First-principles data

| Formula | Case | Method | Remark | Result |
|---|---|---|---|---|
| N_O near the Al2O3/Al0.25Ga0.75N(0001) interface | 1.0 Å inside the amorphous Al2O3 from interface 1, where it meets the Ga face (0001) of Al0.25Ga0.75N, site with bonds to 2 Al and 1 Ga | HISS | one site in one model; the same calculation in HSE06 missed its lab check | ε(0/-1) − E_VBM, Al0.25Ga0.75N 2.99 eV |
| interstitial hydrogen near the interfaces of SiO2 with the two polar faces of Al0.25Ga0.75N | 1.0 Å into a-SiO2 from interface 1, where SiO2 meets the metal-polar (0001) face of Al0.25Ga0.75N, +1 charge: 1 O neighbour(s), -1 charge: 1 Ga neighbour(s) | HISS | one site in one model; the same calculation in HSE06 missed its lab check | ε(+1/-1) − E_VBM, Al0.25Ga0.75N 3.24 eV |
| •N≡Si2Ga dangling bond with an added F, near the interface of Si3N4 on polar-face Al0.25Ga0.75N | Al0.25Ga0.75N(0001) metal face/a-Si3N4 interface 1, 1.1 Å into the Si3N4 | HSE | one site in one model; a metastable level; a lower structure may be missing; the passivant doesn't stay bonded at the defect; the defect moves or rebonds away from this site; the carrier is trapped on other atoms nearby; this method missed its lab check | ε(+1/-1) − E_VBM, Al0.25Ga0.75N 1.07 eV |